Formula	Symmetry	Case	Method	Remark	Result
Zr5C4N	Immm, orthorhombic	neutral Vac_Zr (site 3 of 3), relative to the pure elements, supercell of 30 atoms	HSE06 hybrid DFT	doubtful: it includes the strain energy of another functional's geometry	formation energy 8.57 eV
RhPtNiGa (110)	F-43m, cubic	film thickness 6.3 Å	r2SCAN meta-GGA	-	density of states within about 0.2 eV of the Fermi level 0.614 states/eV per atom; spin polarisation near the Fermi level -51.10 %; largest spin moment on one atom 1.065 μB
Ba2La2Co4O11	Pmmm, orthorhombic	neutral Vac_Co (6-fold site), 38-atom supercell	r2SCAN meta-GGA	-	density of states within about 0.4 eV of the Fermi level 0.339 states/eV per atom; spin polarisation near the Fermi level -45.08 %; net spin moment of the cell 20.9 μB; largest spin moment on one atom 2.459 μB
Zn8S3Se2Te3	Pm, monoclinic	P_Se (site 2 of 2), 1 out of 4	vdW-DF	doubtful: it includes the strain energy of another functional's geometry	substitution energy 1.53 eV